DFT results

1. TiN(100) (clean surface), reaction [C6H6N]* + Mo(MeCp)(CO)2(NO) → [C6H6N]Mo(MeCp)(CO)(NO)* + CO (Mo(MeCp)(CO)2(NO) = dicarbonyl(methylcyclopentadienyl)(nitrosyl)molybdenum) at a full inhibitor layer of aniline (bound by aniline → C6H6N* + ½ H2; 4.5 per nm²), 1.78 nm² cell: rev-vdW-DF2//r2SCAN+rVV10 (remark: not checked against measurements; from a constrained structure, not a true saddle) transition-state energy relative to the separated reactants 4.11 eV
2. amorphous HfO2 surface bearing 6.7 OH groups per nm², trichloro(cyclopentadienyl)hafnium adsorbed on a full inhibitor layer of butanethiol (bound by BuSH + OH* → C4H9S* + H2O; 3.3 per nm²), 1.19 nm² cell: r2SCAN+rVV10 (remark: not checked against measurements; includes a rearrangement of the surface; one patch of a glass that a learned potential made) adsorption energy for molecular (undissociated) adsorption, negative if favorable -1.32 eV